First-principles data

Task: estimate the r²SCAN+rVV10 result for the etch reaction MgO(s) + 2 HCl(g) + 2 PEt3(g) → MgCl2(PEt3)2(g) + H2O(g) of MgO in its bulk form in Fm-3m.
Answer: net reaction energy per atom removed -0.88 eV

Task: estimate the HISS result for O interstitial in amorphous InGaZnO₄ (cooling rate 270 K/ps) (at a site where it rests at charge 0 as a peroxide ion, with O bonded to Zn at 2.01 Å, Zn at 2.05 Å, In at 2.34 Å, and O bonded to Zn at 2.06 Å, Ga at 2.14 Å, Fermi level at the conduction band minimum, against ½O2) (remark: a learned potential made the glass; not checked against measurements, and a related check on crystals missed; a single hole may be bound too weakly; one site in one model; a lower form of another sort isn't counted).
Answer: ΔEf (charge -1) -0.29 eV

Task: estimate the r²SCAN-D4/SMD//B3LYP-D4 result for the Si–N scission reaction between F⁻ and a water-solvated silicon nitride cluster (Si(OH)₃-NHSiH₃) (plus 6 explicit H2O, etchant conc. 1 M, proceeding associatively) (remark: this method missed its lab check).
Answer: relative free energy of the product complex (PC) at 25 °C, with the sum of the isolated reactants set to zero -23.2 kJ mol⁻¹

Task: estimate the HSE result for Cr on Hf's site in HfZrO4 in Pc (net spin 1 μB at charge +1 and 2 μB at charge 0) (remark: the host also self-traps holes; such energies were too low in their lab check).
Answer: vertical absorption energy for exciting a valence band electron to the defect at charge +1 2.40 eV

Task: estimate the r²SCAN+rVV10 result for an N atom (in C6H16HfN2O; bonded to 2 C and Hf; N-C 1.44 to 1.45 Å, N-Hf 2.16 Å) of the adsorbed product of the step O-Hf(NEtMe)3* + O → O-HfO(NEtMe)2* + NEtMe (earlier: Hf(NEtMe)4 binds at O-H and loses NEtMe as HNEtMe) on (101) surface of α-cristobalite SiO₂ with a single-silanol density of 4.9 nm⁻² (adsorbed at an areal density of 0.61/nm²) (remark: the product may have lower forms).
Answer: height above the topmost non-hydrogen atom of the adsorbate-free surface 1.9 angstrom

Q: What does rev-vdW-DF2 give for the SiHOC(CH₃)(CHC(CH₃)(O)) surface species on Ru(101̄1) (remark: some starts fell apart, so it may be short-lived)?
A: The adsorbate net charge from Bader charge analysis is -0.31 e.

Task: estimate the GGA-PBEsol result for Sb_6/(2×1)-O/W(110) (θ_O = 0.5 ML, O at 3-fold hollow sites) (most stable structure located, not reacted with the substrate) (remark: the same calculation in r2SCAN+rVV10 missed its lab check; the flat form isn't level).
Answer: binding energy per atom relative to isolated adatoms (positive = bound) -0.26 eV, dissociation energy for loss of one atom as an isolated adatom -0.03 eV, E_bind per atom, free-atom reference (positive = stable) 3.44 eV and energy to split into supported clusters of 3 and 3 atoms -1.38 eV

Task: estimate the DD-PBE0 on HSE06 geometries result for Al on La's site next to Al on La's site in hexagonal La2O3 in P-3m1 (charge +1, spin 1/2, about C1 symmetry, nucleus: O with 5 La at 2.74 to 2.81 Å and 6 O at 2.96 to 3.14 Å, with the most spin).
Answer: isotropic hyperfine parameter a for ¹⁷O -38.5 MHz, ¹⁷O dipolar hyperfine coupling T (A∥ = a_iso + 2T) -126 MHz, ¹⁷O CQ -15.9 MHz and integrated spin magnetization in the atom's Voronoi volume 0.886 electrons

Task: estimate the HSE06 on r²SCAN geometries result for an O atom (bonded to 2 Ga; 3.14 Å from the defect) at an O vacancy (charge 0; the missing O was bonded to 1 In and 2 Zn; nearest metals Zn at 1.6 Å, In at 1.6 Å, Zn at 1.9 Å, Ga at 3.4 Å and Ga at 3.6 Å) in a-InGaZnO (In:Ga:Zn = 1:2:1) (remark: such values missed their lab check; a learned potential made the glass).
Answer: ¹⁷O quadrupole coupling constant (C_Q) 4.28 MHz

Q: What does LAK on r²SCAN geometries give for a Ga atom (bonded to 4 O; 2.50 Å from the defect) at interstitial H (charge +1; as a hydroxyl; nearest metals Ga at 2.5 Å, Ga at 2.5 Å, Ga at 2.7 Å, Ga at 2.9 Å and Ga at 3.1 Å) in amorphous form of Ga₂O₃ (remark: such values missed their lab check; a learned potential made the glass)?
A: The ⁷¹Ga quadrupolar coupling constant C_Q is 20.4 MHz.

Q: What does HSE give for a vacant O site with N introduced at the defect near the boundary between Si₄O₅N₂ and (001)-oriented Si (a-Si₄O₅N₂ side of interface 1, d = 0.3 Å) (remark: one site in one model)?
A: The net spin moment of the cell at charge +1 is 0.00 μ_B, the nearest-neighbor distance of the N atom, to Si, charge state +1 is 1.744 angstrom and the IAO charge of the N atom, charge state +1 is -1.03 e.

Task: estimate the RPBE on r²SCAN geometries result for Os on N's site in MoN in Pnma (rich limits set by the pure elements or spontaneous vacancies, ignoring other compounds) (remark: not checked against measurements; the perfect host can distort, which makes this less sure).
Answer: heat of solution of bulk osmium at the Mo-rich limit 6.61 eV and heat of solution of bulk osmium at the N-rich limit 7.05 eV

Task: estimate the BEEF-vdW on rev-vdW-DF2 geometries result for an ordered monolayer of the thiol C7H8S (R-SH → RS* + H*, R = benzyl, H* on a surface anion) on bare AlN(10-10) (2.59 molecules per nm², 2 per cell) (remark: not checked against measurements).
Answer: energy of reaction per attached molecule starting from the unfunctionalised substrate and the gas (negative if downhill) -3.07 eV

Q: What does TASK on r²SCAN geometries give for anatase TiO₂ (I41/amd) with F/(F+O) = 1.56% (9.1×10²⁰ cm⁻³) (periodic dopants in the neutral charge state, lattice vectors of the r2SCAN-relaxed undoped host, spin-orbit effects omitted) (remark: not checked against measurements)?
A: The band velocity at EF normalised to the undoped value after correction for band folding by the dopant array is 0.98, the spectral weight of the band crossing EF after unfolding is 98 %, the F-derived fraction of the band at the Fermi level EF is 0.0 % and the Fermi-surface band character from the original atom on the dopant site, before substitution is 0.0 %.

Task: estimate the HSE06-D3(BJ)//r²SCAN+rVV10 result for the etch reaction 1/2 Y2O3(s) + 3 HCl(g) + 2 pyridine(g) → YCl3(py)2(g) + 1.5 H2O(g) (py = pyridine) of Y₂O₃ in its bulk form in Ia-3 (remark: only r2SCAN+rVV10 has a lab check's verdict).
Answer: net reaction energy per atom removed -1.63 eV

Q: What does r²SCAN on PBEsol geometries give for random vacancies on the Al sublattice of trinickel aluminide (Ni₃Al) in No. 221 (defect site fraction 12.0/100 overall, 48% on Al sites, spin-polarized with FM initial guess) (remark: any ferromagnetism of this host is weak, and may not be real; the lattice partly rebuilt itself on relaxing; a cell changed shape, which a film might not allow; this functional tends to overestimate metals' moments)?
A: The electronic density of states at the Fermi energy, N(EF) is 0.91 states/(eV atom).